Measurements on unstrained VAu4 (Ni4Mo type, I4/m) find a saturation moment per atom of 0.184 μB. When VAu4 (C2/m) (+3.6% shear strain between [010] and [100]) is calculated with PBEsol+SOC, the magnetic moment is 0.0 μ_B/atom.
When trigonal HfTiVTe6 (P3m1, trigonal) (+1.6% equibiaxial strain in (0001), other strain components zero) is calculated with r²SCAN+D3(BJ) (remark: doubtful: the cells may be in different spin or electronic states, so their differences needn't come from the stated change), the magnetic moment is 0.1 μ_B/atom.
We ran vdW-DF2 on tetragonal Pt5Ni (P4/mmm, tetragonal) (ferromagnetic) (remark: doubtful) and found that its magnetic moment is 0.2 μ_B/atom.
When rhombohedral RuCo3Cu (R3m, rhombohedral) is calculated with GGA-PBEsol, the magnetic moment is 0.9 μ_B/atom.
We ran HSE on tetragonal MnFeNi4Ga2 (P4/mmm, tetragonal) (+3% uniaxial strain parallel to [001]) (remark: doubtful: it relaxed to a cell whose proportions differ from the given one's by over 8%) and found that its magnetic moment is 1.2 μ_B/atom.
Experimentally, unstrained FePt3 (disordered, Fm-3m) has a saturation moment per atom of 1 μB (disordered by plastic deformation, 24.9 at.% Fe). When tetragonal FePt3 (I4/mmm, tetragonal) (+1.5% equibiaxial strain in (001), other strain components zero) is calculated with DFT-LDA, the magnetic moment is 0.9 μ_B/atom.
When tetragonal URh2Ge2 (I4/mmm, tetragonal) (+0.8% uniaxial strain parallel to [100]) is calculated with PBEsol+SOC, the magnetic moment is 0.0 μ_B/atom.
We ran PBEsol+SOC on orthorhombic NiAg (Pmma, orthorhombic) and found that its magnetic moment is 0.1 μ_B/atom.